Calculations on one impact of a neutral 25 eV Ar atom on fluorinated monoclinic HfO2(-111) at a coverage of 18.3 F nm⁻² (incident 55° off normal, on a line 1.85 Å from F 1.2 Å above the top and 0.91 Å from F 0.9 Å above the top, slab at 0 K, depth measured down from the highest host atom, negative above it) with r2SCAN molecular dynamics (remark: one trajectory, not a mean) yield a depth of the incident particle at 1.2 fs of -5.04 Å, a depth of the incident particle at 7.1 fs of -4.67 Å, a depth of the incident particle at 13 fs of -4.29 Å, a depth of the incident particle at 18.9 fs of -3.92 Å, a depth of the incident particle at 24.8 fs of -3.56 Å and a depth of the incident particle at 30.8 fs of -3.20 Å.
Calculations on gaseous CoCp(thf) (name: (cyclopentadienyl)(tetrahydrofuran)cobalt) with G0W0@ωB97X-D3(BJ)//ωB97X-D3(BJ) (remark: not checked against measurements) yield a BE of occupied level 1 (levels counted from the highest, degeneracies grouped) of 5.5 eV, a BE of occupied level 2 (levels counted from the highest, degeneracies grouped) of 6.3 eV, a BE of occupied level 3 (levels counted from the highest, degeneracies grouped) of 6.4 eV, a BE of occupied level 4 (levels counted from the highest, degeneracies grouped) of 7.1 eV, a BE of occupied level 5 (levels counted from the highest, degeneracies grouped) of 7.5 eV and a BE of occupied level 6 (levels counted from the highest, degeneracies grouped) of 7.9 eV.
With r2SCAN meta-GGA, we obtain for Sb substituting for Si at the coincidence interface of B20 CoSi(001) with N-terminated TiN(111) (lowest-energy site, one solute atom per 1.15 nm², 6:15 surface unit cell match, twist angle 0°, TiN strain 1.5% and -2.4%) (remark: an idealized interface, with no sites tried inside the TiN; r2SCAN probably overstates its magnetism; may not be fully relaxed; the host has moments that may be an artifact; the interface was relaxed in a higher electronic state) a distance from the Sb solute to the nearest N atom of 2.15 Å, a distance from the Sb solute to the nearest Co atom of 2.43 Å, a distance from the Sb solute to the nearest Si atom of 2.77 Å, a Q_Bader(Sb solute) of 0.65 e and a Voronoi atomic volume of segregated Sb of 13.2 Å3.
With RPBE//r2SCAN+rVV10, we obtain for the reaction O-Fe(iPr-amd)* + H2O + H2O → O-Fe(OH)* + HiPr-amd + H2O (co-reactant's ligand exchange; following O-H* + Fe(iPr-amd)2 → O-Fe(iPr-amd)* + HiPr-amd; the grafted Fe is bonded to one O and one OH of the surface; iPr-amd = N,N'-diisopropylacetamidinato) on hydroxylated (101) surface of α-cristobalite SiO2, 4.9 OH nm⁻², all single silanols (A = 1.63 nm² per surface cell) (remark: r2SCAN+rVV10 missed its lab check on barriers) a ΔE‡ (from the adsorbed state) of 0.24 eV, an ETS relative to separated reactants of -0.36 eV, a backward barrier from the adsorbed products of 0.38 eV and a maximum uphill energy along the full pathway through desorption, from any state to any later one of 0.48 eV.
Calculations on the elementary step TiI4(ads) + Al(ads) → TiI3(ads) + AlI(ads) on Al-terminated Al3Ti(110) at a precoverage of 17.1 Al nm⁻² (in-plane cell area 1.4 nm²) with harmonic transition-state theory on optB88-vdW//rev-vdW-DF2 (remark: the same calculation in rev-vdW-DF2 missed its lab check on clean surfaces' barriers; an adsorbed state may be short-lived; it may split as it lands; the surface itself rearranges; the layer rearranges into a higher form than its reference, and a lower one may exist; only an estimate, as no saddle converged; may be too fast, as any rise to the separated fragments isn't counted) yield a log10 of the forward rate constant in s⁻¹ at 200 °C, per site at unit coverages of 11.9, a log10 of the forward rate constant in s⁻¹ at 300 °C, per site at unit coverages of 12.0 and a log10 of the forward rate constant in s⁻¹ at 400 °C, per site at unit coverages of 12.0.
With transition-state theory on rev-vdW-DF2//r2SCAN+rVV10, we obtain for the reaction Me* + H* → CH4 (ligand's removal by adsorbed hydrogen; following CH4 → Me* + H*) on clean (110) surface of W (A = 1.13 nm² per surface cell) (remark: not checked against measurements) a log10 k_int (k_int in s⁻¹, from an intermediate) at 100 °C of -7.2, a log10 k_int (k_int in s⁻¹, from an intermediate) at 200 °C of -2.6, a log10 k_int (k_int in s⁻¹, from an intermediate) at 300 °C of 0.5 and a log10 k_int (k_int in s⁻¹, from an intermediate) at 400 °C of 2.6.
With harmonic transition-state theory on r2SCAN+rVV10//rev-vdW-DF2, we obtain for the reaction Ir(MeCp)(cod)* → Ir(cyclo[CCH2CH2CHCHCH2CH2CH])(MeCp)* + H* on Ir(211) precovered with 5.5 H per nm² (1.82 nm² cell, cod: 1,5-cyclooctadiene) (remark: the same calculation in rev-vdW-DF2 missed its lab check on clean surfaces' barriers; an adsorbate's ring lies on the surface, and has nearly left its metal; the barrier may be far too high, as the path may not begin at the reactant's lowest pose; may be too fast, as any rise to the separated fragments isn't counted) a log10 k_fwd (s⁻¹) at 200 °C of 8.8, a log10 k_fwd (s⁻¹) at 300 °C of 9.5 and a log10 k_fwd (s⁻¹) at 400 °C of 9.9.
With HSE06 on r2SCAN geometries, we obtain for an O atom (bonded to 2 In and 1 Ga at 1.87 to 2.21 Å) in amorphous In-Ga-Zn oxide (In:Ga:Zn = 2:1:3) (defect-free, quenched sample 6) (remark: such values missed their lab check; a learned potential made the glass) a C_Q (e²qQ/h) of ¹⁷O of 5.17 MHz.
With rev-vdW-DF2, we obtain for the reaction AlH2(Me-amd)* → AlH(Me-amd)* + H* on Co(0001) (Me-amd: N,N'-dimethylacetamidinate) (remark: this method puts whole depositions too far uphill) a reaction energy with each species adsorbed separately of -0.75 eV.
With binary-encounter-Bethe (BEB) theory on G0W0 levels//ωB97X-D3(BJ), we obtain for gaseous [MgBr2]2 (name: magnesium dibromide dimer) (remark: not checked against measurements) a total EI cross section (12 eV) of 0.987 Å², a total EI cross section (15 eV) of 4.83 Å², a total EI cross section (20 eV) of 10.6 Å², a total EI cross section (30 eV) of 17.1 Å², a total EI cross section (50 eV) of 21.1 Å² and a total EI cross section (70 eV) of 21.0 Å².
With rev-vdW-DF2, we obtain for a bilayer of ZrSSe (S-Zr-Se from the bottom) on SnSe2 midway between AbC AbC and AbC BcA stacking (sites lettered from the bottom, anions in capitals, strained to a common lattice) (remark: not checked against measurements; sensitive to the choice of valence shells) a total energy relative to the AbC AbC-stacked bilayer of 21.71 meV per unit cell and an interlayer spacing d (between the facing atomic planes) of 3.123 Å.
With r2SCAN+rVV10, we obtain for the Ar interstitial (Ar_{i}) in CdTe a QTAIM charge of the Ar atom with the defect in the 0 charge state of -0.11 e.
With B3LYP-D4/C-PCM, we obtain for the third transition state in the aqueous cleavage of the Si-Si bond of SiHF2-SiH3 (a cluster model of silicon) by HF2⁻ with NH4⁺ (3 further explicit waters, etchant at 1 mol/L, its parts already together, associative path; at this point: Si-Si breaks) a Si–Si distance to the leaving group of 3.123 Å and a magnitude of the imaginary wavenumber of 119 1/cm.
With rev-vdW-DF2, we obtain for the band of the Ge-H stretch of GeH bonded to three Ge (one mode per cell) at the reacting site after the step SiH2Cl2(g) → SiHCl2* + H* (at the two atoms of one dimer (bare Ge and bare Ge)) on bare Ge(001) slab with the (2×1) reconstruction (in-plane cell area of 2.6 nm²) (remark: the product may have lower forms) a harmonic vibrational wavenumber ν̃ of 1949 1/cm.
With transition-state theory with Eckart tunneling on r2SCAN-D4//ωB97X-D3(BJ), we obtain for WH2(CH3)4 + H2 → WH3(CH3)3 + CH4 (gas-phase protonolysis) (remark: the same calculation in ωB97M-V missed its lab check on rates) a common logarithm of the high-pressure limiting rate coefficient in cm³ molecule⁻¹ s⁻¹ at 100 °C of -19.9, a common logarithm of the high-pressure limiting rate coefficient in cm³ molecule⁻¹ s⁻¹ at 200 °C of -18.4, a common logarithm of the high-pressure limiting rate coefficient in cm³ molecule⁻¹ s⁻¹ at 300 °C of -17.4 and a common logarithm of the high-pressure limiting rate coefficient in cm³ molecule⁻¹ s⁻¹ at 400 °C of -16.7.
With r2SCAN + transition-state theory, we obtain for interstitial O in a non-crystalline In-Ga-Zn mixed oxide (In:Ga:Zn = 1:1:4 by moles of metal) (avg. over sites) (remark: a learned potential made the glass; not checked against measurements; it may sooner change its charge at most sites; a lower hop is often missed) a log10 of the lowest-barrier hop rate per second, charge 0, O-O bond passing to another pair of O, at 100 °C of 0.1, a log10 of the lowest-barrier hop rate per second, charge 0, O-O bond passing to another pair of O, at 250 °C of 3.9 and a log10 of the lowest-barrier hop rate per second, charge 0, O-O bond passing to another pair of O, at 400 °C of 6.0.